DFT results

Crystal; Case; Method; Remark; log10 θ_mol,eq (fractional, non-reactive) at 250 °C
bare Cu(111); "tetrakis(dimethylamido)hafnium adsorbed on a full inhibitor layer of HCOOH (bound by HCOOH → CHO2* + ½ H2; 6.7 per nm²), less one molecule per cell,, 1.48 nm² cell, gas at 10 Pa"; transition-state theory on rev-vdW-DF2//r²SCAN+rVV10; "not checked against measurements; the inhibitors move aside, over an unknown barrier; with estimated vibrations"; -6.2